DFT results

## AuCsH<sub>3</sub> [I4/mmm], rubidium dopant on a cesium site, 1 in 6
HSE06 results
calculated maximum gap around the Fermi energy: 3.637 eV
calculated electronic gap between occupied and empty levels: 3.637 eV

## Zr2BTe [P63/mmc], (11-20) surface, 7.2 Å film
PBEsol results
near-Fermi-level density of states (DOS, window half-width ≈ 0.2 eV): 0.556 states/eV per atom

## AlZnCa [Imm2], (1 0 0)-oriented surface, 4.5 Å film
r²SCAN+D4 results
surface formation energy: 1.08 J/m2

## Au4In3Sn3Sb2 [Cm], neutral Sb-on-Au antisite (next to 5 In and 3 Sb), 36-atom cell, from the pure elements
r²SCAN+SOC results
remark: doubtful: it includes the strain energy of another functional's geometry
ΔE<sub>f</sub>: 1.37 eV

## 1T-ZrTe<sub>2</sub>, lithium dopant on a zirconium site, 1 in 9
HSE06 results
near-Fermi-level density of states (DOS, window half-width ≈ 0.4 eV): 0.268 states/eV per atom

## ZnPtBa [P6<sub>3</sub>/mmc], aluminum dopant on a zinc site, 6.25% Al
HSE06 results
near-Fermi-level density of states (DOS, window half-width ≈ 0.4 eV): 0.349 states/eV per atom

## Zn<sub>7</sub>MgO<sub>8</sub> [Cm], neutral zinc-site vacancy (site 1 of 7), 32-atom cell
r2SCAN results
avg. 1NN radial relaxation around the defect (+ outward, − inward): 0.177 Å
maximum host-atom displacement: 0.231 Å

## GeSeTe [Pmm2], atomically thin sheet, 1 layer
rVV10 results
heat of formation: 0.09 eV per atom

## CuAgCo<sub>3</sub> [Pm], magnesium dopant on a copper site (site 2 of 2), 1 in 8
PBEsol results
lattice parameter along the a axis: 2.560 Å
lattice constant b: 4.172 Å
lattice constant c: 11.36 Å
doped-site bond distance d<sub>avg</sub>, averaged over the 12 nearest neighbours: 2.580 Å
change in average atomic volume: 1.002 %

## Co<sub>8</sub>Ir [I4/mmm], (0 0 1)-oriented surface, 3.5 Å film
PBEsol results
maximum local spin moment: 1.856 μ_B

## Al<sub>6</sub>CuTi [P4/mmm]
SCAN results
near-Fermi-level density of states (DOS, window half-width ≈ 0.4 eV): 0.490 states/eV per atom

## Rb2SrZn2Se2S2 [Cm]
PBEsol results
directionally averaged hole effective mass (harmonic mean): 0.843 m_0
mixing energy relative to Rb<sub>2</sub>SrZn<sub>2</sub>S<sub>4</sub> and Rb<sub>2</sub>SrZn<sub>2</sub>Se<sub>4</sub> in the C2/m structure: 4.408 meV/atom

## Pt<sub>2</sub>NbMg [P4/mmm], (1 1 0)-oriented surface, 4.0 Å film
r²SCAN+SOC results
remark: doubtful: it includes the strain energy of another functional's geometry
surface formation energy: 1.99 J/m2

## In<sub>4</sub>MnMgSe<sub>8</sub> [R3m], bismuth dopant on a selenium site (next to 3 In and 1 Mg), 1 in 16
PBEsol+DMFT results
remark: not the ground state
largest long-lived d-shell local moment in the paramagnetic state: 4.496 μ_B
max. instantaneous d moment: 4.538 μ_B

## In3GaP2Sb2 [Pm], neutral In vacancy (site 1 of 3), 32-atom cell, from the pure elements
r²SCAN+D3(BJ)+SOC results
remark: doubtful: it includes the strain energy of another functional's geometry
ΔE<sub>f</sub>: 2.04 eV

## Bi<sub>2</sub>MgO<sub>6</sub> [P4<sub>2</sub>/mnm], (0 0 1)-oriented surface, 19.6 Å film
PBEsol+D3(BJ) results
conduction band minimum below the vacuum level: 6.56 eV

## AgPt<sub>3</sub>Ca<sub>2</sub>Ge<sub>4</sub> [P-4m2], neutral calcium-site vacancy, 30-atom cell, from the pure elements
r2SCAN results
ΔE<sub>f</sub>: 3.57 eV

## CuMgP [P6<sub>3</sub>/mmc], indium dopant on a magnesium site, 1 in 24
PBEsol results
near-Fermi-level density of states (DOS, window half-width ≈ 0.4 eV): 0.131 states/eV per atom

## Al<sub>2</sub>BP<sub>2</sub>As [P3m1], (11-20)-oriented surface, 7.4 Å film
TPSS results
E<sub>vac</sub> − E<sub>VBM</sub>: 5.36 eV

## Mo<sub>9</sub>NbTa<sub>2</sub> [Immm]
HSE06 results
calculated band gap: 0.00 eV

## Mn<sub>5</sub>MoV<sub>4</sub> [P4/mmm], (1 0 1)-oriented surface, 11.2 Å film
r2SCAN results
surface formation energy: 3.65 J/m2

## half-Heusler ZnLiAs, (1 1 0)-oriented surface, 8.3 Å film
r2SCAN results
surface formation energy: 0.57 J/m2

## SiN<sub>2</sub> [Pa-3], (0 0 1)-oriented surface, 8.9 Å film
r2SCAN results
conduction band minimum below the vacuum level: 2.24 eV

## MoW<sub>2</sub>SnS<sub>8</sub> [P-6m2], niobium dopant on a molybdenum site, 1 in 4
HSE06+D3(BJ) results
calculated electronic gap between occupied and empty levels: 0.000 eV